First-principles data

Ru(Me-amd)(CO) adsorbed on Ru(0001), Me-amd: N,N'-dimethylacetamidinate by r²SCAN+rVV10//rev-vdW-DF2 (remark: the same calculation in rev-vdW-DF2 missed its lab check) → formation energy referenced to solid Ru and gas-phase CH₄, NH₃, H₂O and H₂ 5.08 eV
CH₃CH₂C(O)CHCHCCHCH on Mo(110) by rev-vdW-DF2 (remark: this method missed its lab check) → reaction energy to form it from the gases CH₄, H₂O and H₂ 4.59 eV
Cl_O in a-InGaZnO₄, n-type limit (EF at the CBM), chemical potentials set by ½Cl₂ and ½O₂, original first shell of the O site: Ga at 1.82 Å, In at 2.10 and 2.11 Å by DD-PBE0 (remark: a learned potential made the glass; not checked against measurements; one site in one model) → energy required to form the defect in charge state +1 1.54 eV, energy required to form the defect in charge state -1 2.33 eV